Computed values

Formula  Space group  System  Functional  Remark  Result
amorphous In-Ga oxide (In:Ga = 1:1)  -  O atom (bonded to 2 In and 1 Ga; 2.71 Å from the defect) at interstitial H (charge +1; as a hydroxyl; nearest metals In at 2.6 Å, Ga at 2.8 Å, In at 2.8 Å, Ga at 3.0 Å and Ga at 3.0 Å)  DFT-r2SCAN  not checked against measurements; a learned potential made the glass; without the cell's charged background, about 0.2 eV higher per unit of positive charge; with the core hole its sign may differ  initial-state O 1s core-level binding energy shift relative to the O average in the defect-free film -0.16 eV; initial-state O 1s core-level binding energy shift relative to the same atom in the defect-free structure 0.21 eV
adlayer of Cp on Mo(321)  -  slab cell with a surface area of 1.67 nm²  RPBE//rev-vdW-DF2  not checked against measurements  E_form per adsorbate (mean, 4.2 nm⁻², reference states CH4(g), H2(g)) 6.25 eV
α-cristobalite SiO2(101) with 4.9 single silanols per nm²  -  band of the O-H stretch of hydrogen-bonded OH bonded to Hf and Si (one mode per cell) at the reacting site before the step O-HfCl3* + NH3 → O-HfCl2(NH2)* + HCl (earlier: HfCl4 binds at O-H and loses Cl as HCl), 1.6 nm² cell  r2SCAN+rVV10  such values missed their lab check in r2SCAN+rVV10  band position (harmonic approximation) 3537 cm⁻¹; ω_harm (D in place of H) 2576 cm⁻¹
the gas-phase ion-pair formation e⁻ + Ni(CO)3(PF3) → Ni(CO)3⁺ + PF3⁻ + e⁻  -  -  r2SCAN-D4//ωB97X-D3(BJ)  not checked against measurements; the double hybrid and the other functionals disagree  thermodynamic threshold energy at 0 K 10.15 eV
Σ65 (810)[001] symmetric tilt grain boundary in fcc Rh  -  -  LAK + Landauer transport  the same calculation in r2SCAN missed its lab check  ASR (area-specific resistance) 0.224 fΩ m²; average electron reflection coefficient 35.0 %; Landauer conductance divided by cross-sectional area 1.559 ×10¹⁵ S/m²
amorphous Si3N4 film surface with NH2 and NH site densities of 4.3 and 4.3 nm⁻², respectively  -  reaction RuO4 → RuO4* (in which the surface's Si-N bond parts) at a full inhibitor layer of acetylacetone (enol) (bound by Hacac + NH2* → C5H7O2* + NH3; 3.4 per nm²), in-plane cell area 1.16 nm²  rev-vdW-DF2//r2SCAN+rVV10  not checked against measurements; from a constrained structure, not a true saddle; its edge-sharing tetrahedra may be unusually reactive; one patch of a glass that a learned potential made; the slab has a lower form  transition-state energy relative to the separated reactants 2.60 eV; activation barrier from the adsorbed state 3.00 eV; transition-state energy difference between the inhibited and uninhibited surfaces (inhibited − uninhibited, each at its best site) 2.27 eV
glassy Ga2O3  -  Ga atom (bonded to 5 O; 2.55 Å from the defect) at interstitial H (charge -1; as a hydroxyl; nearest metals Ga at 2.4 Å, Ga at 2.6 Å, Ga at 2.7 Å, Ga at 2.8 Å and Ga at 2.9 Å)  DFT-r2SCAN  such values missed their lab check; a learned potential made the glass; metals trap two of the electrons, and in HSE06 such forms are almost never as stable as charge +1; includes a lasting rearrangement of the glass  C_Q (e²qQ/h) of ⁷¹Ga 5.8 MHz; quadrupolar asymmetry parameter ηQ 0.58
clean (110) facet of W  -  reaction HfCp2Cl2 → Hf(C5H5)2Cl* + Cl* (HfCp2Cl2 = dichlorobis(cyclopentadienyl)hafnium) at a full inhibitor layer of acetylacetone (enol) (bound by Hacac → C5H7O2* + ½ H2; 2.7 per nm²), surface cell area 1.48 nm², p = 10 Pa  transition-state theory on optB88-vdW//r2SCAN+rVV10  not checked against measurements; a product has no bond to the surface, and might desorb; other bonds change too; the inhibitors move aside, over an unknown barrier; the product can fall back, so it assumes a further step that takes 1 s; with estimated vibrations  common logarithm of the net per-site reaction rate in s⁻¹ at 150 °C, competition from other reactions ignored -13.5; common logarithm of the net per-site reaction rate in s⁻¹ at 250 °C, competition from other reactions ignored -13.8; common logarithm of the net per-site reaction rate in s⁻¹ at 350 °C, competition from other reactions ignored -13.9
aqueous-phase reaction of Si(OH)(NH2)2(OSiH3) with H3PO4 to form Si(OH)(NH2)2(OP(O)(OH)2) and SiH3(OH)  -  1 M undissociated species in pure water, implicit solvent only  ωB97M-V/SMD//B3LYP-D4  checked against only a few measurements  ΔG_rxn at 25 °C -16.9 kJ mol⁻¹; electronic energy of reaction -26.8 kJ mol⁻¹
amorphous In-Ga-Zn oxide (In:Ga:Zn = 1:2:1)  -  O atom (neighbours Ga at 1.86 Å (which has 3 O), Ga at 1.96 Å (4 O), In at 2.17 Å (6 O), Zn at 2.34 Å (5 O); 3.02 Å from the defect) at an O vacancy (charge +1; the missing O was bonded to 1 In, 2 Ga and 1 Zn; nearest metals Ga at 1.8 Å, Zn at 2.3 Å, Ga at 2.4 Å, In at 2.5 Å and Ga at 3.6 Å)  DFT-r2SCAN  a learned potential made the glass; this form is never the stable one in HSE06  integrated s spin density within the atom's PAW sphere 0.005 electrons; p-orbital spin population in the atom's PAW sphere 0.055 electrons
gas-phase electron-impact dissociative ionization e + AsO(OH)2 → As(OH)2⁺ + O + 2e  -  -  B2GP-PLYP-D3(BJ)//ωB97X-D3(BJ)  not checked against measurements  thermodynamic threshold energy at 0 K 10.94 eV
(100)-(2×1) Si0.5Ge0.5 with one F on each dimer atom  -  etch step F(g) → F (on its neighbour Ge), with none of the surface's bonds parted (the first reaction of F• near the Ge-Ge back bond of (*Ge)GeF3; once the site has reacted with 2 F2), 1.22 nm² slab cell  r2SCAN+rVV10  this method missed its lab check on barriers; a barrierless path may exist; a lower path may exist; another bond may react more easily; its electronic state is in doubt; one random arrangement of the alloy; semilocal DFT tends to lower or remove radicals' barriers; the etchant has already bound at the start; the saddle may be that of another motion  activation barrier from the start of the path 0.87 eV; transition-state energy relative to the separated reactants -2.77 eV
cubic diamond (C)  -  O–As complex (O(C)–As(C)), ground-state structure at each charge state q  DFT-r2SCAN  -  relaxation volume (charge state +1, electron reservoir at the VBM) 12.7 Å^3; Ω_rel for q = +1 with EF at the conduction-band minimum 13.6 Å^3; (dE_f/dε_∥)_min over orientations, (001) biaxial strain, tension positive, q = +1, EF = E_VBM -799 meV/%; (dE_f/dε_∥)_max over orientations, (001) biaxial strain, tension positive, q = +1, EF = E_VBM -323 meV/%; lowest slope of formation energy vs. tensile strain among defect orientations, uniaxial stress along [110], charge +1, Fermi level at the valence band maximum -486 meV/%; upper limit over orientations of the formation energy vs. tensile strain slope, uniaxial stress along [110], charge +1, Fermi energy at the valence band edge -47 meV/%
clean NiAl(110) with adsorbed C2H2  -  molecular adsorption, coverage 1.08 nm⁻²  r2SCAN+rVV10  -  Φ(with adsorbate) − Φ(without adsorbate) -0.38 eV
an O vacancy with added 2 H near the interface of SiO2 on the polar faces of 4H-SiC  -  0.9 Å into the amorphous SiO2 from interface 1, the Si face, (0001), of 4H-SiC against SiO2  HISS  one site in one model; not checked against measurements  passivation energy gain relative to 2 free H atoms (positive = bound), for charge +1 both with and without the added atoms 4.73 eV; passivation energy gain relative to 2 free H atoms (positive = bound), for charge 0 both with and without the added atoms 4.86 eV; binding energy (positive if bound) relative to 2 free H atoms (Fermi level at mid-gap of 4H-SiC) 4.86 eV; binding energy (positive if bound) relative to 2 free H atoms (Fermi level at the CBM of 4H-SiC) 4.86 eV
(0001) LaF3  -  reaction La* + F* + CH3COOH(g) → La(CH3COO)* + HF(g) at a top La atom (originally bonded to 9 F), 1.33 nm² slab cell  HSE06-D3(BJ)//r2SCAN+rVV10  not checked against measurements  reaction energy for uptake of the ligand -0.13 eV
Si(111), with one CH3 on each top Si atom  -  F atom (bonded to Si of the surface) of reacted BF3 (split into CH3BF2 (with CH3 from the slab, with no bond to the surface) and F (on Si)), coverage 0.87 per nm²  r2SCAN ΔSCF on r2SCAN+rVV10 geometries  not checked against measurements; other products may be lower  F 1s core-level shift (CLS) from the line of F bound to B in gas-phase BF3 -5.16 eV; F 1s BE shift, initial-state part (reference: F bonded to B in gas-phase BF3) -1.69 eV; F 1s final-state shift (screening part only) vs. B-bonded F in BF3(g) -3.47 eV
reaction Ru(EtCp)(dmpd)* → Ru(cyclo[C(CHCH3)CHCHCHCH])(dmpd)* + H* on Ru(0001) precovered with 5.0 H per nm²  -  1.59 nm² cell, dmpd: 2,4-dimethylpentadienyl  harmonic transition-state theory on rev-vdW-DF2  this method missed its lab check on clean surfaces' barriers; the search may have missed a lower arrangement of the layer; may be too fast, as any rise to the separated fragments isn't counted  log10 of the rate constant of the forward reaction in s⁻¹ at 200 °C 10.9; log10 of the rate constant of the forward reaction in s⁻¹ at 300 °C 11.3; log10 of the rate constant of the forward reaction in s⁻¹ at 400 °C 11.6
vapor-phase conversion of ZrCl4 and CH3 into ZrCl3 and CH3Cl by an abstraction mechanism  -  -  ωB97M-V//ωB97X-D3(BJ)  this method missed its lab check on activation energies; the saddle lies below the separated products  enthalpy of activation at 298 K (doublet pathway, from separated reactants) 96.1 kJ mol⁻¹
amorphous GaZnO_x (Ga/Zn = 5/1)  -  O atom (bonded to 3 Ga; to 4 Ga without the defect; 2.27 Å from the defect) at an O vacancy holding one H (charge +1; as H on metal; the missing O was bonded to 3 Ga; nearest metals Ga at 2.0 Å, Ga at 2.4 Å, Ga at 2.5 Å, Ga at 3.1 Å and Zn at 3.5 Å)  HSE06 on r2SCAN geometries  such values missed their lab check; a learned potential made the glass  NQCC C_Q for ¹⁷O 5.39 MHz
m-ZrO2(-111) fluorinated to 18.0 F per nm²  -  ligand transfer F* + HBr → Br* + HF, which hands Br to a top Zr atom (originally bonded to 5 F and 3 O), 1.33 nm² slab cell  ωB97M-V//r2SCAN+rVV10  r2SCAN+rVV10 missed its lab check on barriers; no saddle was found; the ligand ends on another atom; the starting site has a lower form; the surface is metastable, as it has a lower form  activation energy from the adsorbed state 0.67 eV
amorphous InGaZnO4 with 6.9 OH/nm²  -  reaction O-H* + SiH3(NiPr2) → O-SiH3* + HNiPr2 (first ligand exchange), in-plane supercell area 1.16 nm²  ωB97M-V//r2SCAN+rVV10  r2SCAN+rVV10 missed its lab check on barriers; a higher saddle may lie on the way; one patch of a glass that a learned potential made  activation energy from the adsorbed state 0.59 eV; transition-state energy relative to the separated reactants -0.37 eV; overall energy barrier including desorption (largest rise from any state to a later one) 0.59 eV
step MoF6* + H* → MoF5* + HF* on Mo3Si(110) with Si termination  -  -  rev-vdW-DF2  this method missed its lab check  activation energy Ea (reference: reactants adsorbed separately) 1.49 eV
monoclinic HfO2  P21/c  interstitial W, charge +1, spin 1/2, about C1 symmetry, nucleus: Hf with 7 O at 2.07 to 2.31 Å and 1 W at 2.59 Å, 2.59 Å from the atom with the most spin  DFT-HSE06  hardly checked against measurements for such a metal; the isotropic part lacks core polarization  smallest-magnitude principal value of the ¹⁷⁷Hf hyperfine tensor 2.32 MHz; principal component of A(¹⁷⁷Hf) with the second-largest magnitude 2.77 MHz; principal component of A(¹⁷⁷Hf) with the largest absolute value 6.19 MHz
amorphous Al2O3 with 7.2 OH/nm²  -  full inhibitor layer of (dimethylamino)dimethyl(octyl)silane (bound by SiMe2(nOct)(NMe2) + H* → SiC10H23* + C2H7N), 1.11 nm² supercell, coverage of 2.7 molecules/nm²  r2SCAN+rVV10  one patch of a glass that a learned potential made; the slab has a lower form  highest occupied level of the slab relative to vacuum -6.16 eV; lowest unoccupied eigenvalue of the slab, aligned to the vacuum level -2.14 eV
gas-phase reaction Sb(NMe2)3 + H2O → Sb(NMe2)2(OH) + HNMe2  -  -  ωB97M-V//PBE0-D3(BJ)  not checked against measurements  298 K reaction enthalpy -27.6 kJ mol⁻¹; reaction Gibbs free energy at 298 K and 1 bar -37 kJ mol⁻¹; reaction Gibbs free energy at 500 K and 1 bar -44 kJ mol⁻¹; reaction Gibbs free energy at 700 K and 1 bar -52 kJ mol⁻¹
gas-phase dissociative electron attachment e⁻ + InCl2(OtBu) → InCl2⁻ + OtBu  -  -  B2GP-PLYP-D3(BJ)//ωB97X-D3(BJ)  not checked against measurements  thermodynamic threshold energy at 0 K -0.23 eV
the reaction SiFI3* → SiI3* + F* on Si-terminated IrSi(011) (axes b < a < c)  -  -  harmonic transition-state theory on r2SCAN+rVV10//rev-vdW-DF2  the same calculation in rev-vdW-DF2 missed its lab check on barriers; the path may rise further; only an estimate, as no saddle converged  log10 of the rate constant of the forward reaction in s⁻¹ at 200 °C 9.7; log10 of the rate constant of the forward reaction in s⁻¹ at 300 °C 10.3; log10 of the rate constant of the forward reaction in s⁻¹ at 400 °C 10.7; log10 of the site-normalized backward rate constant in s⁻¹ at unit coverages, 300 °C -7.1; log10 of the reaction probability per incident gas molecule at 300 °C -0.1
MgF + F channel of gas-phase MgF2 dissociation  -  -  PBE0-D3(BJ)//ωB97X-D3(BJ)  not checked against measurements  dissociation energy at 0 K 5.73 eV
single Sb atom adsorbed on clean AlN(10-10)  -  before reaction with the surface  HSE06+D3(BJ)//r2SCAN+rVV10  the same calculation in r2SCAN+rVV10 missed its lab check  adsorption energy relative to the isolated gas-phase atom (positive = exothermic) 2.54 eV
a 5-atom Pt cluster on bare θ-TaN(0001), ending in Ta  -  lowest flat-lying form  DFT-PBEsol  -  shortest intracluster Pt–Pt distance 2.84 Å; shortest distance to a surface Ta atom 2.53 Å; total Bader charge of the cluster -4.11 e; sum of the Hirshfeld spin moments of the cluster atoms 0.0 μ_B; E_adh (vs. isolated cluster at its as-adsorbed geometry, positive if bound) 29.73 eV
bare C54-TiSi2(001)  -  surface Ti atom (bonded to 8 Si, and to N of the adsorbate; level with the adsorbate-free surface's top heavy atom) beside intact adsorbed NF3, coverage 0.64 per nm²  r2SCAN ΔSCF on r2SCAN+rVV10 geometries  its lab check passed, but had no case like this; the thin slab distorts; the surface is metastable, as it has a lower form; at best metastable, as a reacted form is lower  ΔEB(Ti 2p3/2) relative to the substrate line 0.40 eV; initial-state component of the Ti 2p3/2 binding energy shift with respect to the substrate line 0.75 eV; Ti 2p3/2 XPS shift due to final-state effects, measured from the substrate's own peak -0.35 eV